α-cristobalite SiO2(101) surface with 4.9 single silanol groups per nm², C atom (in C5H14InO; bonded to H, O and 2 C) of reacted InMe2(OiPr) (turned into C5H14InO (with H from the slab, on O)), coverage 0.61 per nm²; r²SCAN ΔSCF on r²SCAN+rVV10 geometries (remark: not checked against measurements; other products may be lower); core-level C 1s binding-energy shift (relative to C bonded to H, O and 2 C in gaseous InMe2(OiPr)) 1.39 eV; initial-state part of the C 1s shift (relative to C bonded to H, O and 2 C in gaseous InMe2(OiPr)) 1.84 eV; final-state (screening) part of the C 1s shift (relative to C bonded to H, O and 2 C in gaseous InMe2(OiPr)) -0.45 eV
pristine p(2×2)-reconstructed Si(100) with buckled dimers, C atom (in CHO2; bonded to H and 2 O) of reacted HCOOH (split into CHO2 (on Si) and H (on Si)), coverage 0.85 per nm²; PBEsol ΔSCF on r²SCAN+rVV10 geometries (remark: not checked against measurements; other products may be lower; less sure, as electrons probably drifted into a level that the hole pulls down); C 1s core-electron binding energy shift (ΔCEBE) from C attached to H and 2 O in gaseous HCOOH -2.84 eV
clean Ru(0001), C atom (bonded to H, 2 C and Ru; one of 5 alike) of intact adsorbed RuCpEt(CO)2, coverage 0.99 per nm²; PBEsol ΔSCF on r²SCAN+rVV10 geometries (remark: not checked against measurements; at best metastable, as a reacted form is lower); core-level C 1s binding-energy shift (relative to C bonded to H, 2 C and Ru in gaseous RuCpEt(CO)2, after adding the adsorbate-free surface's work function) -1.12 eV
monoclinic HfO2(-111) hydroxylated to 2.3 bridged and 2.3 terminal OH groups/nm², C atom (bonded to 2 H, C and Ru) of intact adsorbed (2,4-dimethylpentadienyl)(ethylcyclopentadienyl)ruthenium, coverage 0.76 per nm²; PBEsol ΔSCF on r²SCAN+rVV10 geometries (remark: not checked against measurements); core-level C 1s binding-energy shift (relative to C bonded to 2 H, C and Ru in gaseous Ru(EtCp)(dmpd)) -0.18 eV
amorphous Al2O3 surface with OH at an areal density of 7.2 nm⁻², C atom (bonded to O and 2 C; one of 2 alike) of intact adsorbed acetylacetone (enol), coverage 0.90 per nm²; PBEsol ΔSCF on r²SCAN+rVV10 geometries (remark: not checked against measurements; one small patch, and a learned potential made the glass; the surface is metastable, as it has a lower form; less sure, as electrons probably drifted into a level that the hole pulls down); shift in carbon 1s binding energy from that of carbon bonded to O and 2 C in gaseous acetylacetone at heavy-atom distances of 1.31, 1.38 and 1.49 Å 0.06 eV
clean Mo(110), C atom (bonded to 3 H and Pt, and to Mo of the surface) of intact adsorbed Pt(MeCp)Me3, coverage 0.89 per nm²; PBEsol ΔSCF on r²SCAN+rVV10 geometries (remark: not checked against measurements; partly dissociated, with a bond stretched by over 18%); ΔEB(C 1s) relative to C bound to 3 H and Pt in Pt(MeCp)Me3 vapor, vacuum-referenced by adding the adsorbate-free surface's work function -0.83 eV